Simulation summary

[the study of adsorption in HSE06 (starting from r2SCAN's structures)] InNb₂C MAX phase(0001) surface: Ead of O using HSE06 = -2.661 eV
[the study of adsorption in HSE06 (starting from r2SCAN's structures)] W₂N₃(0001) surface [P6₃/mmc], slab: large: Ead of O using HSE06 = -1.145 eV
[the study of adsorption in HSE06 (starting from r2SCAN's structures)] LuNiGa [Pnma], (101) surface: Ead of O using HSE06 = -1.86 eV, Ead of N using HSE06 = -1.26 eV, E_ads(N) − E_ads(O) (HSE06) = 0.604 eV
[the study of adsorption in HSE06 (starting from r2SCAN's structures)] BeSiAsP(012) surface [I2₁2₁2₁]: Ead of O using HSE06 = -0.02 eV
[the study of adsorption in HSE06 (starting from r2SCAN+rVV10's structures)] SrGe2 [Pnma], (210) surface: Ead of O using HSE06 = -0.14 eV, Ead of S using HSE06 = -0.90 eV, E_ads(O) − E_ads(S) (HSE06) = 0.76 eV
[the study of adsorption in HSE06 (starting from r2SCAN's structures)] Hg2Ge2AsP3 [C2], (201) surface: Ead of O using HSE06 = 0.54 eV
[the study of adsorption in HSE06 (starting from r2SCAN's structures)] Ta₄ScC₄(001) surface [I4/m]: Ead of O using HSE06 = -1.824 eV
[the study of adsorption in HSE06 (starting from r2SCAN's structures)] Y₂B₄C(112) surface [Immm]: Ead of O using HSE06 = -2.493 eV
[the study of adsorption in HSE06 (starting from r2SCAN's structures)] SnZnCu₂Te₃Se(010) surface [Cm]: Ead of O using HSE06 = 1.76 eV, Ead of S using HSE06 = 0.48 eV, E_ads(O) − E_ads(S) (HSE06) = 1.28 eV
[the study of adsorption in HSE06 (starting from r2SCAN's structures)] V₃C(010) surface [Cmcm]: Ead of O using HSE06 = -3.154 eV
[the study of adsorption in HSE06 (starting from r2SCAN's structures)] Ta₂TiSe₄(201̄) surface [C2/m]: Ead of O using HSE06 = -0.124 eV
[the study of adsorption in HSE06 (starting from r2SCAN's structures)] CuNb₂Si₂(121) surface [Immm]: Ead of O using HSE06 = -0.866 eV
[the study of adsorption in HSE06 (starting from r2SCAN's structures)] orthorhombic Cu₂GeSe₃(010) surface: Ead of O using HSE06 = 2.48 eV
[the study of adsorption in HSE06 (starting from r2SCAN's structures)] stannite-type InZn₂CuSe₄(102) surface: Ead of O using HSE06 = 2.50 eV, Ead of S using HSE06 = 0.91 eV, E_ads(O) − E_ads(S) (HSE06) = 1.59 eV
[the study of adsorption in HSE06 (starting from r2SCAN's structures)] NiWP(112̄1) surface [P6̄2m]: Ead of O using HSE06 = -1.286 eV
[the study of adsorption in HSE06 (starting from r2SCAN's structures)] WTaB₂(111) surface [Amm2]: Ead of O using HSE06 = -0.953 eV
[the study of adsorption in HSE06 (starting from r2SCAN's structures)] Zr₄CN₃(011̄8) surface [R3̄m]: Ead of O using HSE06 = -0.708 eV
[the study of adsorption in HSE06 (starting from r2SCAN's structures)] AuAgS(100) surface [P2₁/m], slab: large: Ead of O using HSE06 = 2.79 eV, Ead of S using HSE06 = 1.12 eV, E_ads(O) − E_ads(S) (HSE06) = 1.662 eV
[the study of adsorption in HSE06 (starting from r2SCAN's structures)] Rh₄Ni₂Ce₂B(101) surface [I4/mmm]: Ead of O using HSE06 = -0.68 eV, Ead of N using HSE06 = 0.11 eV, E_ads(N) − E_ads(O) (HSE06) = 0.792 eV
[the study of adsorption in HSE06 (starting from r2SCAN's structures)] Ni3Ga7 [Im-3m], (111) surface: Ead of O using HSE06 = 0.38 eV, Ead of N using HSE06 = 0.62 eV, E_ads(N) − E_ads(O) (HSE06) = 0.248 eV
[the study of adsorption in HSE06 (starting from r2SCAN's structures)] SrSiN₂(100) surface [P2₁/c]: Ead of O using HSE06 = 1.46 eV, Ead of S using HSE06 = -0.43 eV, E_ads(O) − E_ads(S) (HSE06) = 1.89 eV
[the study of adsorption in HSE06 (starting from r2SCAN's structures)] Nb₂ZrC₂(011̄5) surface [R3̄m]: Ead of O using HSE06 = -2.776 eV
[the study of adsorption in HSE06 (starting from r2SCAN's structures)] AuRhNb₆(100) surface [Pm3̄]: Ead of O using HSE06 = -2.117 eV
[the study of adsorption in HSE06 (starting from r2SCAN's structures)] ScNi2Ge [P63/mmc], (11-20) surface: Ead of O using HSE06 = -1.682 eV
[the study of adsorption in HSE06 (starting from r2SCAN's structures)] ThCe₂B₆C₃(0001) surface [R3̄m]: Ead of O using HSE06 = -3.109 eV
[the study of adsorption in HSE06 (starting from r2SCAN's structures)] GaFeLi₂O₄(010) surface [Pc]: Ead of O using HSE06 = 3.76 eV
[the study of adsorption in HSE06 (starting from r2SCAN's structures)] CuGe₂P₃(010) surface [Cc]: Ead of O using HSE06 = 0.67 eV, Ead of S using HSE06 = 0.10 eV, E_ads(O) − E_ads(S) (HSE06) = 0.58 eV
[the study of adsorption in HSE06 (starting from r2SCAN's structures)] W₄Nb₅(110) surface [I4/mmm]: Ead of O using HSE06 = -2.24 eV, Ead of N using HSE06 = -2.35 eV, E_ads(N) − E_ads(O) (HSE06) = -0.107 eV
[the study of adsorption in HSE06 (starting from r2SCAN's structures)] Rh₅Ni₅Th₂(120) surface [Pmmm]: Ead of O using HSE06 = -0.57 eV, Ead of N using HSE06 = -0.84 eV, E_ads(N) − E_ads(O) (HSE06) = -0.262 eV
[the study of adsorption in HSE06 (starting from r2SCAN+rVV10's structures)] chalcopyrite ZnGeAs₂(110) surface: Ead of O using HSE06 = 1.14 eV, Ead of S using HSE06 = 0.05 eV, E_ads(O) − E_ads(S) (HSE06) = 1.09 eV
[the study of adsorption in HSE06 (starting from r2SCAN's structures)] CuPt-ordered AlGaAs₂(112̄0) surface: Ead of O using HSE06 = 0.49 eV, Ead of S using HSE06 = -0.13 eV, E_ads(O) − E_ads(S) (HSE06) = 0.62 eV
[the study of adsorption in HSE06 (starting from r2SCAN's structures)] BiAl₈As₇(110) surface [F4̄3m]: Ead of O using HSE06 = -0.31 eV, Ead of S using HSE06 = -0.30 eV, E_ads(O) − E_ads(S) (HSE06) = 0.00 eV